Computed values

Formula; Symmetry; Case; Method; Remark; Result
TaNb3N4; P-6m2; -; DFT-PBEsol; -; near-Fermi-level density of states (DOS, window half-width ≈ 0.4 eV) 0.199 states/eV per atom
LuYCo4; F-43m; neutral Co vacancy, 24-atom cell; DFT-PBE; -; "near-Fermi-level density of states (DOS, window half-width ≈ 0.4 eV) 1.148 states/eV per atom; spin polarization near the Fermi level -52.04 %; cell spin magnetic moment 13.48 Bohr magnetons; highest spin moment of any atom 1.112 Bohr magnetons"
ZrTa3C4; P21/m; -; DFT (r2SCAN); -; near-Fermi-level density of states (DOS, window half-width ≈ 0.4 eV) 0.277 states/eV per atom
B2 MgSc; Pm-3m; -; r²SCAN+D3(BJ)-ATM; -; near-Fermi-level density of states (DOS, window half-width ≈ 0.4 eV) 0.996 states/eV per atom
Mo2GaC MAX phase; P63/mmc; N substituting for C, 12.5% N; DFT-PBE; -; near-Fermi-level density of states (DOS, window half-width ≈ 0.4 eV) 0.586 states/eV per atom
Si7CGe6; R3m; -; WC; -; near-Fermi-level density of states (DOS, window half-width ≈ 0.4 eV) 0.080 states/eV per atom
cubic lanthanum titanium trioxide; -; -; BLYP; -; near-Fermi-level density of states (DOS, window half-width ≈ 0.4 eV) 0.518 states/eV per atom
Ti2W2AlC3; P3m1; Ge-on-Al substitution (next to 6 Al and 6 Ti), 25% Ge; DFT-PBEsol; -; near-Fermi-level density of states (DOS, window half-width ≈ 0.4 eV) 0.323 states/eV per atom
CoPtNi6Si8; Pm; -; DFT-PBE; -; near-Fermi-level density of states (DOS, window half-width ≈ 0.4 eV) 0.275 states/eV per atom
TaNbCN; Pmm2; neutral H in an interstitial position, 32-atom cell; r²SCAN+SOC; -; near-Fermi-level density of states (DOS, window half-width ≈ 0.4 eV) 0.448 states/eV per atom
AuAlSb4O12; P2/m; neutral Sb vacancy (site 1 of 2), 36-atom cell; DFT-PBEsol; -; near-Fermi-level density of states (DOS, window half-width ≈ 0.4 eV) 0.209 states/eV per atom
Nb6SnPb; Pm-3; -; DFT-PBEsol; doubtful; near-Fermi-level density of states (DOS, window half-width ≈ 0.4 eV) 1.024 states/eV per atom
ZrTiSi4; Amm2; neutral Zr interstitial, 30-atom cell; optB88-vdW; -; near-Fermi-level density of states (DOS, window half-width ≈ 0.4 eV) 0.407 states/eV per atom
FeIr3; Pm-3m; neutral Ir vacancy, 32-atom cell; DFT-PBEsol; doubtful; "near-Fermi-level density of states (DOS, window half-width ≈ 0.4 eV) 1.105 states/eV per atom; spin polarization near the Fermi level -0.70 %; cell spin magnetic moment 0.278 Bohr magnetons; highest spin moment of any atom 2.288 Bohr magnetons"
WTiSe2Te2; P-6m2; I substituting for Te, 1 in 8; rev-vdW-DF2; -; near-Fermi-level density of states (DOS, window half-width ≈ 0.4 eV) 0.286 states/eV per atom
TaWS4; P-3m1; -; DFT-PBE; -; near-Fermi-level density of states (DOS, window half-width ≈ 0.4 eV) 0.316 states/eV per atom
BaAl4; I4/mmm; under +1.5% of biaxial strain in the (001) plane; DFT (LDA); -; near-Fermi-level density of states (DOS, window half-width ≈ 0.4 eV) 0.291 states/eV per atom
vanadium (V); Im-3m; neutral vanadium interstitial, 32-atom cell; DFT-PBE; -; near-Fermi-level density of states (DOS, window half-width ≈ 0.4 eV) 1.327 states/eV per atom
CoPt2NiSi4; Pm; -; DFT-PBEsol; -; near-Fermi-level density of states (DOS, window half-width ≈ 0.4 eV) 0.261 states/eV per atom
TiCoSi; P31m; -; DFT (LDA); -; near-Fermi-level density of states (DOS, window half-width ≈ 0.4 eV) 0.749 states/eV per atom
V3CrO8; Cmmm; Ta-on-vanadium substitution (site 2 of 2), 1 in 6; DFT-PBEsol; -; "near-Fermi-level density of states (DOS, window half-width ≈ 0.4 eV) 0.371 states/eV per atom; spin polarization near the Fermi level 73.81 %; cell spin magnetic moment 9.999 Bohr magnetons; highest spin moment of any atom 2.046 Bohr magnetons"
TiVCo2Si2; Pmn21; neutral Si-on-Co antisite (site 2 of 2), 24-atom cell; DFT (r2SCAN); -; near-Fermi-level density of states (DOS, window half-width ≈ 0.4 eV) 0.634 states/eV per atom
ordered W0.25Mo0.75N; P-3m1; neutral Mo-on-W antisite, 32-atom cell; revTPSS; -; near-Fermi-level density of states (DOS, window half-width ≈ 0.4 eV) 0.403 states/eV per atom
ScTaRu2Si2; Pmn21; neutral Ta-on-Ru antisite (site 1 of 2), 24-atom cell; DFT (r2SCAN); -; near-Fermi-level density of states (DOS, window half-width ≈ 0.4 eV) 0.514 states/eV per atom
CaBe2Ge2; P4/nmm; -; RPBE; -; near-Fermi-level density of states (DOS, window half-width ≈ 0.4 eV) 0.156 states/eV per atom
divanadium hydride (V2H); I41/amd; neutral O in an interstitial position, 24-atom cell; DFT-PBEsol; -; near-Fermi-level density of states (DOS, window half-width ≈ 0.4 eV) 0.600 states/eV per atom
ordered CdSe0.75S0.25; Pm-3m; In-on-Cd substitution (next to 6 Se), 25% In; DFT (r2SCAN); -; near-Fermi-level density of states (DOS, window half-width ≈ 0.4 eV) 0.132 states/eV per atom
MoSi2C3; P3m1; Al-on-Si substitution (site 2 of 4), 1 in 16; rev-vdW-DF2; -; near-Fermi-level density of states (DOS, window half-width ≈ 0.4 eV) 0.283 states/eV per atom
MgAgAs-type YAuPb; -; -; DFT-PBE; -; near-Fermi-level density of states (DOS, window half-width ≈ 0.4 eV) 0.130 states/eV per atom
Ni2AlBi; Pmn21; -; DFT (LDA); -; near-Fermi-level density of states (DOS, window half-width ≈ 0.4 eV) 0.493 states/eV per atom
WMo2; P-3m1; Zr-on-W substitution, 16.7% Zr; DFT-PBEsol; -; near-Fermi-level density of states (DOS, window half-width ≈ 0.4 eV) 0.531 states/eV per atom
Nb2Ti2CN3; Cmmm; neutral Ti vacancy, 32-atom cell; DFT-PBEsol; -; near-Fermi-level density of states (DOS, window half-width ≈ 0.4 eV) 0.336 states/eV per atom